Formula	System	Method	Remark	Forward barrier [eV]	Reverse barrier [eV]
Si dangling bond back-bonded to three O atoms near the Si(001)/SiO2 interface, model 3	3.6 Å into the amorphous SiO2 from interface 2, total charge 0, reaction: Si-H + HF → Si-F + H2	r2SCAN+rVV10	one path at one site in one model; more than one step, with one saddle converged; not checked against measurements	1.61	2.56